DFT results

| formula | space group | case | method | remark | result |
|---|---|---|---|---|---|
| Zr4ZnInC2 | P-6m2 | - | optPBE-vdW | - | mean density of states in a window of roughly ±0.4 eV centred on E$_F$ 0.584 states/eV per atom |
| 1T-titanium diselenide | - | lead-on-titanium substitution (Pb$_\text{Ti}$), 1 in 9 | DFT (r2SCAN) | - | mean density of states in a window of roughly ±0.4 eV centred on E$_F$ 0.298 states/eV per atom |
| MoWTa2P4 | P-6m2, no. 187 | neutral tantalum vacancy, 32 atoms per supercell | r2SCAN+D3(BJ) | doubtful: the average over energy may be far from the value at the Fermi level itself, and can even change the other way | mean density of states in a window of roughly ±0.4 eV centred on E$_F$ 0.385 states/eV per atom |
| tetragonal MgLa$_{12}$Al$_3$ | P4/mmm | neutral aluminum vacancy (V$_\text{Al}$) (site 1 of 2), 32-atom cell | DFT (PBEsol) | - | mean density of states in a window of roughly ±0.4 eV centred on E$_F$ 1.315 states/eV per atom |
| tetragonal Zr$_2$Si$_2$TeSe | P4mm | sulfur-on-selenium substitution (S$_\text{Se}$), 12.5% S | DFT (PBEsol) | - | mean density of states in a window of roughly ±0.4 eV centred on E$_F$ 0.182 states/eV per atom |
| Ti3V5Cr16 | P-43m | - | DFT (r2SCAN) | - | mean density of states in a window of roughly ±0.4 eV centred on E$_F$ 0.868 states/eV per atom; enthalpy of mixing ΔH$_{mix}$ from the Fd$\bar{3}$m end members TiCr$_2$ and VCr$_2$ -9.540 meV/atom |
| trigonal Sc$_2$Ir$_3$Ga | P$\bar{3}$m1 | zinc-on-gallium substitution (Zn$_\text{Ga}$), 1 in 6 | HISS | - | mean density of states in a window of roughly ±0.4 eV centred on E$_F$ 0.133 states/eV per atom |
| rhombohedral V$_2$Ta$_3$Nb$_2$C$_7$ | R3m | oxygen-on-carbon substitution (O$_\text{C}$) (site 3 of 7), 14.3% O | r2SCAN+SOC | - | mean density of states in a window of roughly ±0.4 eV centred on E$_F$ 0.458 states/eV per atom |
| tetragonal La$_2$Zn$_5$Al$_3$ | P$\bar{4}$m2 | - | SOGGA | - | mean density of states in a window of roughly ±0.4 eV centred on E$_F$ 0.456 states/eV per atom |
| tetragonal SnGe$_5$ | P$\bar{4}$m2 | - | DFT (PBEsol) | - | mean density of states in a window of roughly ±0.4 eV centred on E$_F$ 0.071 states/eV per atom |
| orthorhombic SrCu$_2$O$_3$ | Pmmn | arsenic-on-oxygen substitution (As$_\text{O}$) (6-fold site), 1 in 24 | DFT (r2SCAN) | - | mean density of states in a window of roughly ±0.4 eV centred on E$_F$ 0.300 states/eV per atom |
| Zr$_2$NbSe$_6$ | - | two-dimensional (2D) nanosheet | hybrid DFT (HSE06) | doubtful | mean density of states in a window of roughly ±0.4 eV centred on E$_F$ 0.338 states/eV per atom |
| orthorhombic In$_3$Ga$_3$S$_8$ | Imm2 | neutral indium vacancy (V$_\text{In}$) (6-fold site), 28-atom cell | DFT (PBEsol) | - | mean density of states in a window of roughly ±0.4 eV centred on E$_F$ 0.105 states/eV per atom |
| trigonal CrHfAs$_2$ | P$\bar{3}$m1 | zirconium-on-hafnium substitution (Zr$_\text{Hf}$), 1 in 8 | DFT (r2SCAN) | - | mean density of states in a window of roughly ±0.4 eV centred on E$_F$ 0.418 states/eV per atom; cell spin magnetic moment 0.001 Bohr magnetons; max. atomic spin moment m$_s$ 3.175 Bohr magnetons |
| tetragonal IrCoNi$_2$Al$_4$ | I4mm | - | DFT (r2SCAN) | - | mean density of states in a window of roughly ±0.4 eV centred on E$_F$ 0.475 states/eV per atom |
| pyrite-type iridium dioxide | - | palladium-on-iridium substitution (Pd$_\text{Ir}$), 1 in 16 | HSEsol | - | mean density of states in a window of roughly ±0.4 eV centred on E$_F$ 0.472 states/eV per atom |